{"compound": "otherwise clean silicon (001)-(2×1) surface", "system": "reaction PH2* → PH* + H* (decomposition of an adsorbed fragment; the group's H moves to a surface Si atom that is two bonds from its site, and its P atom bonds to a surface Si atom that is two bonds from its site) at the two atoms of one dimer (Si-PH2 and Ge-H), 2.36 nm² cell", "method": "r²SCAN+rVV10", "remark": "a bare dimer is flat rather than buckled in some state", "H-Si bond length of the newly formed bond in the product [Å]": 1.49, "P-Si bond length of the newly formed bond in the product [Å]": 2.40}
{"compound": "Cl-covered Si(001)-2×1, strained by +3.0% in its plane", "system": "reaction GeH4(g) + Cl* → H* + GeH3Cl(g) (exchange with a surface group; the two bonds swap partners) at a surface Si atom, 2.51 nm² cell", "method": "r²SCAN+rVV10", "H-Si bond length of the newly formed bond in the product [Å]": 1.49}
{"compound": "model SiOCH: methylated a-SiO2, 2.8 Si-CH3 nm⁻², 1.4 OH nm⁻²", "system": "reaction CHO2* + H2 → HCOOH + H* at a full inhibitor layer of HCOOH (bound by HCOOH + OH* → CHO2* + H2O; 1.4 per nm²), 1.45 nm² cell", "method": "r²SCAN+rVV10", "remark": "one patch of a glass that a learned potential made; the slab may have a lower form", "length of the new H-Si bond in the product [Å]": 1.47}